Crystal	Symmetry	Case	Method	Result
tetragonal BiOBr	P4/nmm	-	r²SCAN	ε∞ (r2SCAN) 5.75
Ti5MoSb2	P4_2/mcm	-	r²SCAN	compression modulus 137 GPa
Y2MgCrO6	P2_1/c	-	GGA-PBE	V/N 11 Å^3/atom
BaBeAsH	P3m1	-	GGA-PBE	net spin moment 0.0 μB per atom
UAu2Bi7	P-3m1	-	r²SCAN	mass density 10.57 g/cm^3; energy above the lowest-energy combination of other phases 35 meV atom⁻¹; energy of cohesion 2.94 eV/atom; electronic DOS g(EF) 0.35 per eV per atom
MgCoIO6	P312	compare: mixture	LDA against the same mixture	LDA decomposition energy (compound minus competing-phase mixture) -50 meV atom⁻¹
Li2BeGeO4	Pc	-	r²SCAN	mass density 3.55 g/cm^3; energy above the lowest-energy combination of other phases -26 meV atom⁻¹; energy of cohesion 5.14 eV/atom
CaAlSiN3	Cc	-	an estimate of Eu²⁺'s light (r2SCAN+U ΔSCF and a learned potential's force constants, scaled to measurement)	estimated energy of the Eu(II) 5d → 4f emission transition 1.96 eV
YOS	I4/mmm	-	GGA-PBE	net spin moment 0.0 μB per atom
SnVO(PO4)	P-1	-	r²SCAN	heat of formation -2.3 eV/atom
Ba2HgAs2	Cmc21	-	r2SCAN+rVV10	net spin moment 0.0 μB per atom
SrAlSiH	P3m1	-	HSE	computed minimum direct band gap 1.73 eV; mass density 3.14 g/cm^3; energy above the lowest-energy combination of other phases -55 meV atom⁻¹
Na3Cr4O8	R-3m	-	r²SCAN	mass density 4.33 g/cm^3; energy above the lowest-energy combination of other phases 73 meV atom⁻¹; energy of cohesion 4.87 eV/atom; electronic DOS g(EF) 0.36 per eV per atom
clinohedrite (CaZnSiO4·H2O)	-	-	r²SCAN	heat of formation -2.3 eV/atom
Ti2NiP2	Pmc2_1	-	GGA-PBEsol	mass density 5.24 g/cm^3; electronic DOS g(EF) 0.57 per eV per atom
K2Be(SO4)2	C2	-	r²SCAN	ε∞ (r2SCAN) 2.18